formula  symmetry  case  theory  result
Be2GaTi3  P-3m1  (10-10) slab, slab thickness = 11.0 Å  PBEsol  density of states within about 0.2 eV of the Fermi level 1.055 states/eV per atom
MoSeTe  P63mc  -  r²SCAN+rVV10  volume 23.0 Å³/atom